DFT results

r²SCAN run on Hf2Cu2Zn15 (R-3m) finished: theoretical VBM–CBM gap = 0.00 eV
HSE run on SrCaHfSnO6 (F-43m) finished: theoretical VBM–CBM gap = 5.51 eV
r2SCAN+U run on Ca2NiTiO6 (R-3) finished: theoretical VBM–CBM gap = 1.09 eV
HSE run on GaC3NH12 (R3m) finished: theoretical VBM–CBM gap = 6.87 eV
HSE run on CuZrTiO5 (P212121) finished: theoretical VBM–CBM gap = 3.75 eV
r2SCAN+rVV10 run on BaYAlSe4 (P21/m) finished: theoretical VBM–CBM gap = 1.75 eV
HSE run on BaPtAs2 (P2/m) finished: theoretical VBM–CBM gap = 0.00 eV
r2SCAN+rVV10 run on Ba2MgThSe5 (Cmc21) finished: theoretical VBM–CBM gap = 1.85 eV
r2SCAN+rVV10 run on Tl2Sr3Br8 (C2/m) finished: theoretical VBM–CBM gap = 4.38 eV
r²SCAN run on Dy2Cu2In (P4/mbm) (remark: 4f levels left out) finished: theoretical VBM–CBM gap = 0.00 eV
HSE run on FrLi2As (Pmmn) finished: theoretical VBM–CBM gap = 0.98 eV
r²SCAN run on K3In3OsO8 (R-3m) finished: theoretical VBM–CBM gap = 0.48 eV
HSE run on LiCmCl4 (I41/a) finished: theoretical VBM–CBM gap = 5.77 eV
r²SCAN run on Na3LiZnRuO6 (C2) finished: theoretical VBM–CBM gap = 0.11 eV
r²SCAN run on HfTiMoCo (P4mm) finished: theoretical VBM–CBM gap = 0.00 eV
r²SCAN run on Rb2SeO3 (P321) finished: theoretical VBM–CBM gap = 4.74 eV
HSE run on GdZnPO (R-3m) finished: theoretical VBM–CBM gap = 2.05 eV
HSE run on YAl7N8 (Cm) finished: theoretical VBM–CBM gap = 4.53 eV
r²SCAN run on SrRhIrSn2 (P4/nmm) finished: theoretical VBM–CBM gap = 0.00 eV
HSE run on Tl2Ta2O7 (Fd-3m) finished: theoretical VBM–CBM gap = 0.00 eV
HSE run on C8H23Cl2N3V (Cc) finished: theoretical VBM–CBM gap = 4.25 eV
HSE run on Tl6SeS2 (C2/m) finished: theoretical VBM–CBM gap = 0.00 eV
HSE run on Li2In2Se3S (C2) finished: theoretical VBM–CBM gap = 2.71 eV
HSE run on Na2PaTaN4 (P2/m) finished: theoretical VBM–CBM gap = 1.85 eV